* amorphous InGaZnO4 (a-InGaZnO4), O atom (bonded to 1 Ga and 2 Zn; 2.56 Å from the defect) at an O vacancy (charge 0; the missing O was bonded to 1 In, 1 Ga and 2 Zn; nearest metals Ga at 1.8 Å, In at 2.3 Å, Zn at 2.5 Å, Zn at 2.5 Å and Zn at 3.2 Å): HSE06 on r²SCAN geometries (remark: such values missed their lab check; a learned potential made the glass) C_Q(¹⁷O) 4.76 MHz
* low-cristobalite SiO2(101) with single (non-geminal) silanols at an areal density of 4.9 nm⁻², ordered monolayer of the silanetriol C11H24O3Si (O-H* + R-Si(OH)3 → O-Si(OH)2R* + H2O, R = undec-10-enyl), 2.45 molecules per nm², 1 per cell: r²SCAN+rVV10 on rev-vdW-DF2 geometries (remark: this kind of calculation missed its lab check; such changes were mostly too negative; the silanes aren't cross-linked) change in work function after coating, taken as the vacuum-level step with band bending neglected 0.17 eV
* Si-I, carbon interstitial (C(i)), charge -1, spin 1/2, about Cs symmetry, nucleus: Si with 4 Si at 2.33 to 2.36 Å, 5.49 Å from the atom with the most spin, mean of 2 alike: DD-PBE0 on HSE06 geometries local spin population from Voronoi analysis 0.009 electrons
* monoclinic HfO2 [P21/c], Sn on Hf's site next to a vacancy of O, charge +1, spin 1/2, on the O site with 3 Hf at a mean 2.08 Å, about C1 symmetry, nucleus: Sn with 6 O at 2.07 to 2.33 Å, part of the defect and with the most spin: PBEsol on HSE06 geometries (remark: this charge is never the stable one; the isotropic part lacks core polarization) ¹¹⁹Sn isotropic hyperfine parameter -11082 MHz, anisotropic part (A∥ − a)/2 of the ¹¹⁹Sn hyperfine interaction -140 MHz